Computed values

Zn5S2Se2Te (I-4m2, #119)
functional: AM05
mean electron mass: 0.12 electron masses

SiGeN2O (Cc, #9)
functional: DFT-r2SCAN
mean electron mass: 0.42 electron masses

ordered Sn0.125Ge0.25Si0.625 (Cm, #8)
functional: DFT-PBE
remark: doubtful: the gap is so narrow that the bands may be inverted
mean electron mass: 0.20 electron masses

HfZrW2N4O4 (P1, #1)
functional: LAK
mean electron mass: 0.94 electron masses

Li2GeSe2S (Cc)
functional: DFT-PBE
remark: doubtful
mean electron mass: 0.46 electron masses

Te4TiGeO12 (P-1, #2)
functional: DFT-PBEsol
remark: doubtful
mean electron mass: 2.20 electron masses

ScAgP2S6 (P-31c, #163)
functional: PBE+D3(BJ)
mean electron mass: 2.38 electron masses

HfTeO5 (Pnma, #62)
functional: DFT (LDA)
mean electron mass: 0.56 electron masses

Li4Zn4As3P (P-43m, #215)
functional: DFT-r2SCAN
mean electron mass: 0.30 electron masses

natisite-type lithium titanium silicate
functional: DFT-PBEsol
mean electron mass: 2.00 electron masses

Se5S4 (P1)
functional: DFT (LDA)
mean electron mass: 0.20 electron masses

ordered W0.5Mo0.5O3 (Pmn2_1, #31), freestanding sheet, number of layers: 1
functional: DFT (LDA)
mean electron mass: 0.50 electron masses

ordered In0.5Ga0.5Se, freestanding sheet
functional: PBEsol+D3
mean electron mass: 0.16 electron masses

ZrAsPS6 (Pm, #6)
functional: DFT-PBEsol
mean electron mass: 0.71 electron masses

Li2VAlO4 (Pmmn, #59)
functional: r²SCAN+D3(BJ)-ATM
mean electron mass: 4.90 electron masses

ordered Cs0.75K0.25Br (Im-3m, #229)
functional: DFT-r2SCAN
mean electron mass: 0.39 electron masses

In3GaAlP2As3 (Cm, #8)
functional: DFT-r2SCAN
mean electron mass: 0.07 electron masses

Li3Ga2AlO6 (C2/m, #12)
functional: DFT (LDA)
mean electron mass: 0.49 electron masses

Sn2Ge2SSe3 (Pm, #6), freestanding sheet, 2L
functional: DFT (LDA)
mean electron mass: 0.24 electron masses

HfGe3Si4O16 (P1)
functional: DFT-r2SCAN
mean electron mass: 0.61 electron masses

TlBiSSe (C2/m)
functional: DFT-PBE
mean electron mass: 0.14 electron masses

Bi3GaO6 (R3, #146)
functional: WC
mean electron mass: 1.16 electron masses

HfGeSi4N8 (P1)
functional: DFT-PBEsol
mean electron mass: 0.64 electron masses

lithium antimonate (R-3, #148)
functional: vdW-DF-cx
mean electron mass: 0.41 electron masses

Hf2ZrS6 (C2/m)
functional: DFT-PBE
remark: doubtful
mean electron mass: 0.59 electron masses

Zr2SnGeO8 (P2/m, #10)
functional: WC
mean electron mass: 0.38 electron masses

Ga4Al4N2As5P (Cm, #8)
functional: DFT-PBE
mean electron mass: 0.09 electron masses

MgCdGa4O8 (F-43m, #216)
functional: DFT-PBEsol
mean electron mass: 0.24 electron masses

Li9P2N (R-3m, #166)
functional: DFT-PBEsol
mean electron mass: 0.37 electron masses

CdZrN2 (R-3m)
functional: DFT-PBE
mean electron mass: 0.84 electron masses

B2PN (Cm, #8)
functional: GFN1-xTB (tight binding)
mean electron mass: 1.53 electron masses

SbI3Cl5F3 (P1, #1)
functional: PBEsol+D3
remark: doubtful
mean electron mass: 1.95 electron masses